DFT results

Crystal; Symmetry; Theory; Result
Ba3SrAm2Ir2O12; P-4; DFT-r2SCAN; "number of electrons in occupied 5p states per Ba atom 5.9; centroid of the occupied Ba 5p PDOS (EF = 0) -12.48 eV; number of electrons in occupied 6d states per Am atom 1.5; centroid of the occupied Am 6d PDOS (EF = 0) -4.27 eV; number of electrons in occupied 5f states per Am atom 6.1; centroid of the occupied Am 5f PDOS (EF = 0) -1.46 eV"
HfAu5; Cmmm; DFT-r2SCAN; "number of electrons in occupied 5d states per Hf atom 3.0; centroid of the occupied Hf 5d PDOS (EF = 0) -3.56 eV; number of electrons in occupied 5d states per Au atom 9.7; centroid of the occupied Au 5d PDOS (EF = 0) -4.83 eV"
Tl2HfF6; P-3m1; DFT-r2SCAN; "number of electrons in occupied 2p states per F atom 5.6; occupied F 2p band centre relative to the VBM -2.40 eV"
Li3MnRuO6; C2; r²SCAN+U; "number of electrons in occupied 3d states per Mn atom 4.8; occupied Mn 3d band centre relative to the VBM -4.23 eV; number of electrons in occupied 4d states per Ru atom 5.6; occupied Ru 4d band centre relative to the VBM -4.23 eV; number of electrons in occupied 2p states per O atom 5.0; occupied O 2p band centre relative to the VBM -3.08 eV"